Al7CuCa2 [Cmm2, orthorhombic]
functional: PBE
density of states within about 0.4 eV of the Fermi level: 0.265 states/eV per atom

Cr2Nb2CN [P21/m, monoclinic]
functional: r2SCAN+rVV10
density of states within about 0.4 eV of the Fermi level: 0.426 states/eV per atom

SnGe3 [Cm, monoclinic], neutral Ge-site vacancy (V(Ge)) (site 8 of 9), 24-atom cell
functional: r2SCAN
density of states within about 0.4 eV of the Fermi level: 0.230 states/eV per atom

A15 SnZr3
functional: PBEsol
density of states within about 0.4 eV of the Fermi level: 1.259 states/eV per atom